Simulation summary

* CsK2AgS2 (#58): HSE06 hybrid DFT calculated E_g (direct) 3.67 eV, calculated electronic band gap E_g with SOC included 3.34 eV
* BaSrMgSe3 (#62): HSE06 hybrid DFT calculated E_g (direct) 2.90 eV, calculated electronic band gap E_g with SOC included 2.81 eV
* SrSeO3 (P1): HSE06 hybrid DFT calculated E_g (direct) 5.81 eV, calculated electronic band gap E_g with SOC included 5.79 eV
* YCuSnS3 (#40): HSE06 hybrid DFT calculated E_g (direct) 2.31 eV, calculated electronic band gap E_g with SOC included 2.09 eV, calculated minimum vertical band gap in the presence of SOC 2.31 eV
* Mg6Sn2Si (#71): HSE06 hybrid DFT calculated E_g (direct) 0.48 eV, calculated electronic band gap E_g with SOC included 0.23 eV, calculated minimum vertical band gap in the presence of SOC 0.48 eV
* CsGaBr4 (#62): r2SCAN+rVV10 calculated E_g (direct) 3.99 eV
* KMnNpSe3 (P21/m): r2SCAN+rVV10 calculated E_g (direct) 0.96 eV
* SnSi2Se6 (#15): r2SCAN+rVV10 calculated E_g (direct) 1.63 eV, calculated electronic band gap E_g with SOC included 1.49 eV
* Li2PbPdCl8 (#2): HSE06 hybrid DFT calculated E_g (direct) 1.52 eV, calculated electronic band gap E_g with SOC included 1.47 eV, calculated minimum vertical band gap in the presence of SOC 1.50 eV
* C16H22N2O4S (#1): HSE06 hybrid DFT calculated E_g (direct) 2.52 eV, calculated electronic band gap E_g with SOC included 2.52 eV
* Cs4MnAs2S8 (#2): HSE06 hybrid DFT calculated E_g (direct) 2.91 eV
* Bi(BF4)3 (#176): r2SCAN meta-GGA calculated E_g (direct) 6.88 eV, calculated electronic band gap E_g with SOC included 5.14 eV
* C12H16CoN6O2S2 (#2): HSE06 hybrid DFT calculated E_g (direct) 3.12 eV
* K2Zn2MnTe4 (#12): HSE06 hybrid DFT calculated E_g (direct) 1.62 eV, calculated electronic band gap E_g with SOC included 1.62 eV
* Cs2LaCuCl6 (#225): r2SCAN+rVV10 calculated E_g (direct) 2.51 eV
* YMoN3 (#11): HSE06 hybrid DFT calculated E_g (direct) 2.31 eV, calculated electronic band gap E_g with SOC included 2.23 eV